DFT results

Formula, Space group, System, lab value, Theory, Result
SnAu₄Al₃, Im-3m, -, -, HSE06, DOS within ~0.2 eV of EF 0.369 states/eV per atom
L12 Rh₃Ta, Pm-3m, -, -, mTASK, DOS within ~0.2 eV of EF 0.450 states/eV per atom; mean Fermi speed 6.022 10⁵ m/s
α-PdTi, -, -, -, r2SCAN+SOC, DOS within ~0.2 eV of EF 1.032 states/eV per atom
L21 InPd₂Mn, -, under 10 GPa, "InPd2Mn (cubic, Fm-3m) at ambient pressure: ordered moment = 4.3 μB (for Mn, 4.2 K)", PBEsol, DOS within ~0.2 eV of EF 0.465 states/eV per atom; mean Fermi speed 6.790 10⁵ m/s; spin polarization ratio near the Fermi energy -22.82 %; highest spin moment of any atom 3.752 μB